| Compound | Case | Functional | Remark | Result |
|---|---|---|---|---|
| amorphous SiO2 surface bearing 4.1 OH per square nanometer | etch step (*O)Si(OH)3 + H2O(g) → *OH + Si(OH)4(g) (H2O breaking the last Si-O back bond; once the site has reacted with 2 H2O), at the Si that starts bonded to O at 1.62, O at 1.63, O at 1.63 and O at 1.63 Å, whose 1.63 Å bond breaks, 1.45 nm² cell | transition-state theory on HSE06-D3(BJ)//r2SCAN+rVV10 | r2SCAN+rVV10 missed its lab check on barriers; a higher saddle may lie on the way; one patch of a glass that a learned potential made; one site of one small amorphous model; the surface is metastable, as it has a lower form | log₁₀[r(1 Torr, 25 °C)/s⁻¹] for reaction from the gas phase (r per free site) -15.7; log₁₀[r(1 Torr, 250 °C)/s⁻¹] for reaction from the gas phase (r per free site) -8.4; log₁₀[r(1 Torr, 600 °C)/s⁻¹] for reaction from the gas phase (r per free site) -4.4; base-10 logarithm of the first-order rate constant in s⁻¹ for reaction of the adsorbed reactant at 25 °C -15.1; base-10 logarithm of the first-order rate constant in s⁻¹ for reaction of the adsorbed reactant at 250 °C -3.6; base-10 logarithm of the first-order rate constant in s⁻¹ for reaction of the adsorbed reactant at 600 °C 2.5 |
| Si0.5Ge0.5(100)-(2×1):Cl (one Cl per dimer atom) | etch step (*Ge)2SiCl2 + HCl(g) → (*Ge)SiCl3 + *GeH (HCl breaking the Si-Ge back bond; once the site has reacted with 1 Cl2), at the Si that starts bonded to Cl at 2.03, Cl at 2.09, Ge at 2.37 and Ge at 2.43 Å, whose 2.37 Å bond breaks, 1.22 nm² cell | transition-state theory on r2SCAN+rVV10 | this method missed its lab check on barriers; a lower path may exist; includes the strain of a crowded layer; one random arrangement of the alloy; other bonds change too | log₁₀[r(1 Torr, 25 °C)/s⁻¹] for reaction from the gas phase (r per free site) -21.8; log₁₀[r(1 Torr, 250 °C)/s⁻¹] for reaction from the gas phase (r per free site) -11.5; log₁₀[r(1 Torr, 600 °C)/s⁻¹] for reaction from the gas phase (r per free site) -5.9; base-10 logarithm of the first-order rate constant in s⁻¹ for reaction of the adsorbed reactant at 25 °C -15.7; base-10 logarithm of the first-order rate constant in s⁻¹ for reaction of the adsorbed reactant at 250 °C -4.3 |
| H-covered Si(001)-2×1, strained by +3.0% in its plane | reaction Si3H8(g) + H* → SiH3* + Si2H6(g) (exchange with a surface group; the molecule's Si atom gives one of its own H atoms to the leaving group, and takes the surface's) at a surface Si atom, 2.51 nm² cell | transition-state theory on ωB97M-V//r2SCAN+rVV10 with a CCSD(T) cluster correction | not checked against measurements | log10 of the gas-surface reaction rate in s⁻¹ per free site at a reactant gas pressure of 1 Torr and 400 °C -10.0; log10 of the gas-surface reaction rate in s⁻¹ per free site at a reactant gas pressure of 1 Torr and 600 °C -7.4; log10 of the gas-surface reaction rate in s⁻¹ per free site at a reactant gas pressure of 1 Torr and 800 °C -5.7; log10 of the gas-surface reaction rate in s⁻¹ per free site at a reactant gas pressure of 1 Torr and 1000 °C -4.6; log₁₀ of the first-order rate constant for reaction from the adsorbed state, in s⁻¹, at 400 °C -2.3; log₁₀ of the first-order rate constant for reaction from the adsorbed state, in s⁻¹, at 600 °C 1.1 |
| otherwise H-covered 4H-SiC(000-1) with bilayer steps | reaction N2(g) → N2* (addition to dangling bonds; one N atom bonds to each site) at an atom of a step's edge and the lower terrace's nearest (bare Si and bare C), 2.62 nm² cell | transition-state theory on HSE06-D3(BJ)//r2SCAN+rVV10 | r2SCAN+rVV10 missed its lab check on barriers; a barrierless path may exist | log10 of the gas-surface reaction rate in s⁻¹ per free site at a reactant gas pressure of 1 Torr and 1100 °C 4.7 |
| otherwise hydrogen-covered germanium (001)-(2×1) surface | reaction SiH2I2(g) → SiH2I* + I* (dissociative adsorption) at the two atoms of one dimer (bare Ge and bare Ge), 2.56 nm² cell | transition-state theory on RPBE//r2SCAN+rVV10 | r2SCAN+rVV10 missed its lab check on barriers | log10 of the gas-surface reaction rate in s⁻¹ per free site at a reactant gas pressure of 1 Torr and 300 °C -2.0; log10 of the gas-surface reaction rate in s⁻¹ per free site at a reactant gas pressure of 1 Torr and 400 °C -1.6; log10 of the gas-surface reaction rate in s⁻¹ per free site at a reactant gas pressure of 1 Torr and 500 °C -1.4 |
| β-Si3N4(0001) with mixed NH2 (6.0 per nm²) and NH (6.0 per nm²) termination | reaction N-MoCl4* + NH3 → N-MoCl3(NH2)* + HCl (co-reactant's ligand exchange; following N-H* + MoCl5 → N-MoCl4* + HCl; the grafted Mo is bonded to one N of the surface; one surface proton has also moved), 1.50 nm² cell | transition-state theory on rev-vdW-DF2//r2SCAN+rVV10 | r2SCAN+rVV10 missed its lab check on barriers; the products lie above the transition state | log10 of the gas-surface reaction rate in s⁻¹ per free site at a reactant gas pressure of 1 Torr and 100 °C -2.9; log10 of the gas-surface reaction rate in s⁻¹ per free site at a reactant gas pressure of 1 Torr and 200 °C -1.6; log10 of the gas-surface reaction rate in s⁻¹ per free site at a reactant gas pressure of 1 Torr and 300 °C -0.7; log10 of the gas-surface reaction rate in s⁻¹ per free site at a reactant gas pressure of 1 Torr and 400 °C 0.0; log₁₀ of the first-order rate constant for reaction from the adsorbed state, in s⁻¹, at 100 °C -2.1; log₁₀ of the first-order rate constant for reaction from the adsorbed state, in s⁻¹, at 200 °C 1.2 |
| amorphous HfO2 with 6.7 F per nm² | ligand transfer F* + SiHCl(CH3)2 → Cl* + SiHF(CH3)2, which hands Cl to a top Hf atom (originally bonded to 5 F and 1 O), 1.19 nm² cell | transition-state theory on r2SCAN+rVV10 | this method missed its lab check on barriers; a higher saddle may lie on the way; one patch of a glass that a learned potential made; the barrier may be largely the molecule's release from another site; the surface is metastable, as it has a lower form | log10 of the rate of passing over the activation barrier in s⁻¹ per available site, gas reactant at 1 Torr, 150 °C -0.8; log10 of the rate of passing over the activation barrier in s⁻¹ per available site, gas reactant at 1 Torr, 250 °C -0.6; log10 of the rate of passing over the activation barrier in s⁻¹ per available site, gas reactant at 1 Torr, 350 °C -0.4; log10 of the first-order rate constant in s⁻¹ for reaction of the adsorbed reactant at 150 °C -0.2; log10 of the first-order rate constant in s⁻¹ for reaction of the adsorbed reactant at 250 °C 2.1; log10 of the first-order rate constant in s⁻¹ for reaction of the adsorbed reactant at 350 °C 3.7 |